MS-PBEl run on VWS3Se in P3m1 finished: density of states within about 0.4 eV of the Fermi energy = 0.188 states/eV per atom, near-E_F spin polarization = -41.95 %, largest local spin magnetic moment μ_spin = 0.998 μB
TASK run on orthorhombic URe2, +3% biaxial strain in (001), no Poisson relaxation finished: density of states within about 0.4 eV of the Fermi energy = 1.469 states/eV per atom
DFT-PBEsol run on Mn5Ga3 in I4/mcm, tetragonal finished: density of states within about 0.4 eV of the Fermi energy = 0.855 states/eV per atom, near-E_F spin polarization = 12.02 %, largest local spin magnetic moment μ_spin = 2.319 μB
r2SCAN+rVV10 run on WTiMo2Te8 in Imm2, +2.4% uniaxial strain along [010] finished: density of states within about 0.4 eV of the Fermi energy = 0.422 states/eV per atom, ΔE vs. the undeformed cell = 1.267 meV/atom, uniaxial stress σ (positive in tension) = 0.759 GPa
SCAN run on ScMn2Al5 in I4/mmm, tetragonal, (001) biaxial strain, ε = +1.6% finished: density of states within about 0.4 eV of the Fermi energy = 0.391 states/eV per atom, largest local spin magnetic moment μ_spin = 3.219 μB
DFT-r2SCAN run on Ti4MoWSe2Te10 in Cm, monoclinic finished: density of states within about 0.4 eV of the Fermi energy = 0.695 states/eV per atom
mBEEF run on Ti2ZrMoS8 in P2/m, monoclinic finished: density of states within about 0.4 eV of the Fermi energy = 0.243 states/eV per atom, near-E_F spin polarization = 52.36 %, largest local spin magnetic moment μ_spin = 1.569 μB
DFT-PBEsol run on Hf3ZrC2S2 in P-6m2, hexagonal, P-6m2-type order, 20% pairs of dissimilar atoms finished: density of states within about 0.4 eV of the Fermi energy = 0.199 states/eV per atom, E − E(P3m1 ordering) = -0.035 meV/atom